Simulation summary

The reaction O-H* + B(OiPr)3 → O-B(OiPr)2* + iPrOH (first ligand exchange) on α-cristobalite SiO2(101) surface with 4.9 single silanol groups/nm² (in-plane supercell area of 1.63 nm²) was studied in HSE06-D3(BJ)//r²SCAN+rVV10 with a ωB97M-V cluster correction (remark: not checked against measurements), where its E(pre-reaction complex) − E(surface) − E(gas-phase reactant) equals -1.03 eV, its reaction energy after byproduct desorption, relative to the separated reactants equals -0.59 eV, its ΔE (separated reactants → adsorbed products, before desorption) equals -1.24 eV and its energy of desorption of the volatile reaction product equals 0.65 eV.